Computed values

* amorphous InGaZnO4 generated with a cooling rate of 270 K/ps, Zn atom (bonded to 4 O; 3.30 Å from the defect) at an O vacancy with one H 2.3 Å away (charge -1; as H on metal; the missing O was bonded to 2 In and 2 Zn; the metals nearest to the vacant site are Zn at 1.6 Å, In at 1.8 Å, Zn at 1.9 Å, In at 2.3 Å and Ga at 3.4 Å): HSE06 on r²SCAN geometries (remark: such values missed their lab check; a learned potential made the glass; it may ionize in a larger cell; metals trap two of the electrons, and in HSE06 such forms are almost never as stable as charge +1) electric quadrupole interaction constant C_Q(⁶⁷Zn) 24.1 MHz
* hydroxylated α-Al2O3(0001), with 15.3 bridging OH per nm², C atom (in a molecule with no bond to the surface; bonded to 2 H, N and C; one of 2 alike) of intact adsorbed trimethyl(pyrrolidino)silane, coverage 0.73 per nm²: HSE06 ΔSCF on r²SCAN+rVV10 geometries (remark: not checked against measurements) core-level C 1s binding-energy shift (relative to C bonded to 2 H, N and C in gaseous SiMe3(NC4H8)) -0.88 eV
* ordered AlSb0.75As0.25 (space group P-43m), nitrogen interstitial defect, atomically ordered alloy: HSE06 (remark: a lower state may be missing; this method missed its lab check) most positive stable charge 1 e, lower end of the stable charge-state range -3 e
* aniline adsorbed on hydroxylated monoclinic ZrO2(-111), with 2.3 terminal OH, 2.3 bridging OH and 2.3 H2O per nm², coverage 0.75 per nm², intact: RPBE-D3//r²SCAN+rVV10 (remark: not checked against measurements) E_ad (negative values indicate attraction to the surface) -1.17 eV
* bixbyite In2O3 (space group Ia-3), Cr on In's site, charge +2, spin 1/2, on the In site with 6 O at a mean 2.19 Å, about C2 symmetry, nucleus: In with 6 O at 2.09 to 2.37 Å, 3.86 Å from the atom with the most spin, mean of 2 alike: HSE06 C_Q(¹¹⁵In) -192 MHz, nuclear quadrupole coupling asymmetry η 0.78, net unpaired spin inside the atomic Voronoi polyhedron 0.001 electrons, s-projected spin magnetization within the atom's PAW sphere 0.001 electrons, p-orbital spin population in the atom's PAW sphere 0.001 electrons
* TiC (space group Fm-3m), (211) surface, 15.9 Å slab, relaxed in the 1×1 cell, a cut that shares one atomic plane's atoms between the two sides, with C outermost on one side and Ti on the other, on the side cut with Ti outermost, for the C atom 1.54 Å below the outermost atom: r2SCAN (remark: may depend on the slab's thickness; r2SCAN probably overstates the clean faces' magnetism; the clean faces are a reconstruction, which may need heat to form) z − z_bulk (z along the outward surface normal) 0.06 Å, magnitude of the lateral shift from the unrelaxed bulk position 0.01 Å, Bader charge -2.00 e, shortest carbon-titanium distance 2.055 Å, magnetic moment on the atom 0.05 Bohr magnetons
* fluorinated m-HfO2(001) with 7.6 bridging F/nm², O atom (bonded to C, and to Hf of the surface; one of 2 alike) of intact adsorbed Mo(CO)6, adsorption density 0.95 nm⁻²: r²SCAN ΔSCF on r²SCAN+rVV10 geometries (remark: its lab check passed, but had no case like this; one of several forms of this termination; the surface is metastable, as it has a lower form) O 1s core ionization energy (relative to the vacuum level of the surface with no adsorbate, calibrated using one experimental peak) 539.90 eV, O 1s BE shift from the substrate signal 3.46 eV, O 1s CLS in the initial-state approximation, relative to the substrate peak 2.86 eV, final-state (screening) contribution to the O 1s binding energy shift from the substrate line 0.60 eV
* wurtzite AlN (space group P63mc), Sc on Al's site next to a vacancy of Al, charge -1, spin 1, about Cs symmetry, nucleus: N with 4 Al at 1.89 to 1.90 Å, 2.91 Å from the atom with the most spin, mean of 2 alike: r²SCAN on HSE06 geometries (remark: in a test radical the isotropic part was over 25% off the all-electron value) ¹⁴N isotropic hyperfine coupling constant 2.09 MHz, ¹⁴N dipolar HFCC A_dip (A∥ = A_iso + 2A_dip) 1.00 MHz
* ordered AlSb0.5As0.5 (space group P-4m2), rhenium atom occupying an aluminum lattice site, atomically ordered alloy: r²SCAN+rVV10 with HSE06 band edges lower end of the stable charge-state range 0.00 e
* the gas-phase ion-pair formation e⁻ + Co(CO)(NO)(py) → Co(NO)(py)⁻ (rearranged) + CO⁺ + e⁻, py: pyridine: PBE0-D3(BJ)//ωB97X-D3(BJ) (remark: not checked against measurements) thermochemical threshold at 0 K 14.65 eV
* aqueous conversion of [CeF2(OH)(H2O)5]⁺ (dodecahedral, singlet) to [CeF2(OH)(H2O)3]⁺ (octahedral, singlet), reaction balanced with liquid water: ωB97M-V/SMD//B3LYP-D4 with no outer waters (remark: not checked against measurements) standard ΔG at 25 °C -4.3 kJ/mol
* amorphous Ru54Mo36N10, melt-quenched: LDA on PBEsol geometries (remark: a learned potential made the glass) Fermi-level density of states 0.81 states/(eV atom)
* Si(100)-(2×1), with one H on each dimer atom, etch step (*Si)2(*SiH)SiH + HCl(g) → (*Si)2SiHCl + *SiH2 (HCl breaking the Si-Si dimer bond; doped with P; P in place of a subsurface Si, two bonds from the site), 1.18 nm² cell: RPBE//r²SCAN+rVV10 (remark: r2SCAN+rVV10 missed its lab check on barriers; a state is metallic, and so sensitive to the k-mesh; for very heavy doping, and the dopant's effect is uncertain by about 0.1 eV) E(TS) − E(adsorbed reactants) 1.26 eV
* elementary step CHCHNH* + * → CHCHN* + H* on NiAl(100) with Al termination: harmonic transition-state theory on rev-vdW-DF2 (remark: this method missed its lab check on barriers) log10(k_f/s⁻¹) at 200 °C 0.8, log10(k_f/s⁻¹) at 300 °C 3.0, log10(k_f/s⁻¹) at 400 °C 4.5, log10 of the reverse rate constant in s⁻¹ at 300 °C, per site at unit coverages 0.1
* I* on Ru(0001) with 9.8 pre-adsorbed CO* per nm², supercell area of 1.02 nm²: rev-vdW-DF2 shortest interfacial I–Ru bond, adsorbate I to surface Ru 2.68 Å
* CNH* → NH* + C* step on the Si-terminated (210) surface of HfSi (axes b < c < a): harmonic transition-state theory on rev-vdW-DF2 (remark: this method missed its lab check on barriers; the surface itself rearranges; a much lower path may exist) log10(k_f/s⁻¹) at 200 °C 0.2, log10(k_f/s⁻¹) at 300 °C 2.4, log10(k_f/s⁻¹) at 400 °C 4.0, log10 of the reverse rate constant in s⁻¹ at 300 °C, per site at unit coverages -3.3
* ZrSi2 (space group Cmcm), one He atom captured by the Zr monovacancy, He adjacent to 10 Si: r2SCAN partial charge on helium from Bader analysis -0.08 e, V_Bader(He) 5.8 Å3
* I-precovered Mo(321) (5.4 I per nm²) with adsorbed Al(CH3)3, supercell area of 1.11 nm²: optB88-vdW//rev-vdW-DF2 (remark: the same calculation in rev-vdW-DF2 missed its lab check on clean surfaces; the layer rearranges into a higher form than its reference, and a lower one may exist; an adsorbed state may be short-lived) adsorption energy, with more negative values meaning stronger binding -0.47 eV, change in adsorbate binding energy from the clean surface (positive = weakened, negative = strengthened) 1.90 eV
* gas-phase Fe(CO)(NO)2 fragmentation yielding Fe(NO)2 and CO: CCSD(T)//ωB97X-D3(BJ) (remark: not checked against measurements) bond cleavage energy at 0 K 1.30 eV
* the aqueous cleavage of the Si-N bond of SiF2-NH in the ring SiF2NH(SiH2NH)3 (a cluster model of silicon nitride) by water, 3 further explicit waters, in pure water, associative path: B3LYP-D4/C-PCM (remark: this method missed its lab check; ωB97M-V's Si-N barriers are far below those from measured etch rates) G(top) − G(bottom) at 25 °C for the two points that set the ωB97M-V barrier 43.5 kJ/mol
* Gd-doped polar orthorhombic HfO2 (Pca2₁) with Gd on 6.25% of cation sites and charge-compensating vacancies on 1.56% of O sites, epitaxially strained to the (111) plane of the polar phase at +1% biaxial strain, in its own lowest-energy orientation, single Hf30Gd2O63 SQS: LDA (remark: not checked against measurements) energy referenced to the polar Pca21 film 0.0 meV per formula unit
* protolytic cleavage of a ligand from Ti(CH3)Cl3 by CH3CH(CH3)OH yielding Ti(CH3CH(CH3)O)Cl3 and CH4 in the gas phase: r²SCAN-D4//ωB97X-D3(BJ) (remark: the same calculation in ωB97M-V missed its lab check on transition metals' reaction enthalpies) enthalpy change from reactants to products at 298 K -191.6 kJ/mol
* bilayer of H-MoSTe (S-Mo-Te from the bottom) sliding from AbA BaB to AbA CbC stacking, registry given bottom first, anions in caps: LDA (remark: not checked against measurements) lattice constant set equal to that of the freestanding monolayer 3.292 Å
* clean (111) surface of iridium, C atom (bonded to N and 3 C) of intact adsorbed Ta(NtBu)(NEt2)3, adsorption density 0.63 nm⁻²: RPBE ΔSCF on r²SCAN+rVV10 geometries (remark: not checked against measurements) core-level C 1s binding-energy shift (relative to C bonded to N and 3 C in gaseous Ta(NtBu)(NEt2)3, after adding the adsorbate-free surface's work function) 0.41 eV
* bare RuAl(110), ordered monolayer of the alkyne C8H6 (R-C≡CH → RCC* + ½ H2, R = phenyl), 3.19 molecules per nm², 2 per cell: rev-vdW-DF2 (remark: this kind of calculation missed its lab check; r2SCAN+rVV10's magnetism here may be an artefact; such changes were mostly too negative) work function shift ΔΦ on coating -1.05 eV
* CoSi2 (space group Fm-3m), carbon atoms inserted at random interstitial positions, 2.9 per 100 lattice sites, begun near sites of Co, with those atoms pushed between the sites instead: PBEsol electronic density of states at the Fermi energy, N(E_F) 0.25 states/(eV atom)
* Co(0001) at a terrace loading of 1.2 F/nm², etch step *Co + *F → CoF(g) (the Co is an adatom, and takes F from the terrace), 0.84 nm² supercell: RPBE//r²SCAN+rVV10 (remark: not checked against measurements) activation barrier 0.29 eV, reverse activation barrier relative to the adsorbed products 0.44 eV
* single Zr adatom on the bare wurtzite ZnO(10-10) surface: HSE06+D3(BJ)//r²SCAN+rVV10 (remark: the same calculation in r2SCAN+rVV10 missed its lab check on metal adatoms; the adatom is metastable, as it's lower once it enters or rearranges the surface; the program warned about an electronic state) ΔE_ads from the free atom (negative = exothermic) -4.964 eV
* amorphous oxide of In and Zn in the atomic ratio 1:3, In atom (bonded to 5 O; to 6 O without the defect; 2.37 Å from the defect) at an O vacancy holding one H (charge +1; as H on metal; the missing O was bonded to 2 In and 2 Zn; nearest metals Zn at 1.9 Å, Zn at 2.2 Å, In at 2.4 Å, In at 2.4 Å and Zn at 3.1 Å): r2SCAN (remark: not checked against measurements; a learned potential made the glass; without the cell's charged background, about 0.2 eV higher per unit of positive charge; with the core hole its sign may differ) initial-state ΔBE(In 1s) vs. the In mean in the defect-free film 0.56 eV, In 1s BE shift (initial state only, same atom, defective minus pristine) 0.35 eV
* Ta (space group Im-3m), V on Ta's site at the top of the slip by 1/2[1-11] on (110): RPBE on r²SCAN geometries (remark: not checked against measurements; this method finds another magnetic state) segregation energy at the site closest to the fault plane (negative = bound) -0.039 eV, segregation energy on the site near the fault that is lowest in r2SCAN but not in this method, negative if bound -0.008 eV
* gas-phase ligand-exchange reaction TiH3I + SiH4 → TiH4 + SiH3I: transition-state theory with Eckart tunneling on r²SCAN-D4//ωB97X-D3(BJ) (remark: not checked against measurements) log10 k_HPL at 100 °C (k in cm³/molecule/s) -28.0, log10 k_HPL at 200 °C (k in cm³/molecule/s) -24.0, log10 k_HPL at 300 °C (k in cm³/molecule/s) -21.4, log10 k_HPL at 400 °C (k in cm³/molecule/s) -19.7
* α-cristobalite SiO2(101) with a single-silanol density of 4.9 nm⁻², band of the O-H stretch of weakly hydrogen-bonded OH bonded to Si (one mode per cell) at the reacting site after the step O-H* + Hf(MeCp)2Me(OMe) → O-Hf(MeCp)2Me* + MeOH, 1.6 nm² surface cell: r²SCAN+rVV10 (remark: such values missed their lab check in r2SCAN+rVV10; the product may have lower forms; rough for a hydrogen-bonded group) anharmonic frequency (Morse estimate) 3544 cm-1